DFT results

CCSD(T)//ωB97X-D3(BJ) gives the ReO⁻ + OH channel of dissociative attachment to ReO(OH) in the gas phase (remark: not checked against measurements; some of this molecule's thresholds have a large triples correction) a thermochemical reaction threshold ΔE(0 K) of 3.40 eV.
r2SCAN-D4//ωB97X-D3(BJ) gives the gas-phase dissociative electron attachment e⁻ + PO(OH)2 → P(OH)2 + O⁻ (remark: not checked against measurements) a thermochemical reaction threshold ΔE(0 K) of 4.10 eV.
ωB97M-V//ωB97X-D3(BJ) gives the electron-induced dipolar dissociation of gaseous PH₂F into H⁻ and PHF⁺ (remark: not checked against measurements) a thermochemical reaction threshold ΔE(0 K) of 11.79 eV.
B2GP-PLYP-D3(BJ)//ωB97X-D3(BJ) predicts that dissociative electron attachment to gas-phase AlCl₂(PH₃) yielding AlCl(PH₃)⁻ + Cl (remark: not checked against measurements) has a thermochemical reaction threshold ΔE(0 K) of 3.28 eV.
B2GP-PLYP-D3(BJ)//ωB97X-D3(BJ) predicts that the reaction Zr(NCO)₄(g) + e⁻ → Zr(NCO)₃⁺(g) + NCO(g) + 2e⁻ (remark: not checked against measurements) has a thermochemical reaction threshold ΔE(0 K) of 12.56 eV.
ωB97M-V//ωB97X-D3(BJ) predicts that the gas-phase dissociative electron attachment e⁻ + Mg(thd) → Mg + thd⁻ (thd: 2,2,6,6-tetramethyl-3,5-heptanedionato) (remark: not checked against measurements) has a thermochemical reaction threshold ΔE(0 K) of 0.36 eV.
PBE0-D3(BJ)//ωB97X-D3(BJ) predicts that the ionizing electron–Mo(C₆H₆)₂ collision producing Mo(C₆H₆) + C₆H₆⁺ + 2e in the gas phase (remark: not checked against measurements) has a thermochemical reaction threshold ΔE(0 K) of 12.53 eV.
ωB97M-V//ωB97X-D3(BJ) predicts that the gas-phase dissociative ionization e⁻ + SiCpH2 → SiH2⁺ + Cp + 2 e⁻ (remark: not checked against measurements) has a thermochemical reaction threshold ΔE(0 K) of 10.94 eV.